First-principles data

Q: What does transition-state theory on optB88-vdW//r²SCAN+rVV10 give for the reaction Ru(PhEt)(Et-chd) → C16H21Ru* + H* (by C-H scission; Ru(PhEt)(Et-chd) = (1-ethyl-1,4-cyclohexadiene)(ethylbenzene)ruthenium) on W(110) (clean surface) (A = 1.13 nm², P = 10 Pa) (remark: r2SCAN+rVV10 missed its lab check on sticking probabilities; crowded by its periodic images)?
A: The log10 of the reverse rate constant in s⁻¹ at 250 °C is 6.6 and the lg of the reactive collision probability at the surface at 250 °C is 0.0.

Q: What does transition-state theory on rev-vdW-DF2//r²SCAN+rVV10 give for the reaction Ru(EtCp)2 → C14H17Ru* + H* (by C-H scission; Ru(EtCp)2 = bis(ethylcyclopentadienyl)ruthenium) at a full inhibitor layer of aniline (bound by aniline → C6H6N* + ½ H2; 2.6 per nm²) on bare Mo(110) (1.54 nm² cell, gas at 10 Pa) (remark: not checked against measurements; a product has no bond to the surface, and might desorb; an unconfirmed saddle; other bonds change too; with estimated vibrations)?
A: The log10 of the reverse rate constant in s⁻¹ at 250 °C is -1.6.

Q: What does transition-state theory on optB88-vdW//r²SCAN+rVV10 give for the reaction O-H* + SiMe3(NMe2) → O-SiMe3* + HNMe2 (SiMe3(NMe2) = (dimethylamino)trimethylsilane) on hydroxylated monoclinic HfO2(-111), with 2.3 terminal OH and 2.3 bridging OH per nm² (1.31 nm² cell, gas at 10 Pa) (remark: r2SCAN+rVV10 missed its lab check on sticking probabilities; the reference surface relaxed to a lower form)?
A: The log10 of the reverse rate constant in s⁻¹ at 250 °C is -1.0 and the lg of the reactive collision probability at the surface at 250 °C is -4.6.

Task: estimate the transition-state theory on optB88-vdW//r²SCAN+rVV10 result for the reaction MoOF4 → MoOF3* + F* at a full inhibitor layer of aniline (bound by aniline → C6H6N* + ½ H2; 4.5 per nm²), less one molecule per cell, on bare (100) face of TiN (A = 1.78 nm², P = 10 Pa) (remark: not checked against measurements; from a constrained structure, not a true saddle; with estimated vibrations).
Answer: log10 of the reverse rate constant in s⁻¹ at 400 °C 4.5 and lg of the reactive collision probability at the surface at 400 °C 0.0

Q: What does transition-state theory on optB88-vdW//r²SCAN+rVV10 give for the reaction C6H6N* + H2O → aniline + OH* at a full inhibitor layer of aniline (bound by aniline → C6H6N* + ½ H2; 1.9 per nm²) on Ru(0001) (clean surface) (A = 1.57 nm², P = 10 Pa) (remark: r2SCAN+rVV10 missed its lab check on layers' densities and losses)?
A: The log10 of the reverse rate constant in s⁻¹ at 250 °C is 12.5, the E$_A$ (Arrhenius) for volatile product desorption at 250 °C is 2.46 eV, the log10 of the rate coefficient for desorption of the gaseous product in s⁻¹ at 250 °C is -4.0 and the lg of the reactive collision probability at the surface at 250 °C is -13.1.

Task: estimate the transition-state theory on optB88-vdW//r²SCAN+rVV10 result for the reaction [C2H5O]* + Mo(NtBu)2(NMe2)2 → NMe2* + [C2H5O]Mo(NtBu)2(NMe2) (Mo(NtBu)2(NMe2)2 = bis(tert-butylimido)bis(dimethylamido)molybdenum) at a full inhibitor layer of ethanol (bound by EtOH + OH* → C2H5O* + H2O; 5.4 per nm²) on a-Al$_2$O$_3$ slab with 7.2 surface OH per nm² (A = 1.11 nm², P = 10 Pa) (remark: not checked against measurements; from a constrained structure, not a true saddle; in the adsorbed product the ligand only bridges to the surface; one patch of a glass that a learned potential made; the constraint may raise the top; the products lie above the transition state; the slab has a lower form; with estimated vibrations).
Answer: log10 of the reverse rate constant in s⁻¹ at 250 °C 9.1

Q: What does transition-state theory on optB88-vdW//r²SCAN+rVV10 give for the reaction MoO2Cl2 → MoO2Cl* + Cl* at a full inhibitor layer of acetylacetone (enol) (bound by Hacac → C5H7O2* + ½ H2; 2.7 per nm²) on Cu(111) (clean surface) (A = 1.48 nm², P = 10 Pa) (remark: not checked against measurements; from a constrained structure, not a true saddle; the inhibitors move aside, over an unknown barrier; the top may be a constrained point on the way into the layer; with estimated vibrations)?
A: The log10 of the reverse rate constant in s⁻¹ at 400 °C is 5.5.

Q: What does transition-state theory on r²SCAN+rVV10 give for the reaction O-H* + Ru(acac)3 → O-Ru(acac)2* + Hacac (Ru(acac)3 = tris(acetylacetonato)ruthenium) at a full inhibitor layer of acetic acid (bound by AcOH + OH* → C2H3O2* + H2O; 3.4 per nm²), less one molecule per cell, on a-SiO$_2$ slab with 4.1 surface OH per nm² (A = 1.45 nm², P = 10 Pa) (remark: not checked against measurements; from a constrained structure, not a true saddle; one patch of a glass that a learned potential made; the slab has a lower form; the top may be a constrained point on the way into the layer; with estimated vibrations)?
A: The log10 of the reverse rate constant in s⁻¹ at 250 °C is 4.6 and the lg of the reactive collision probability at the surface at 250 °C is -15.0.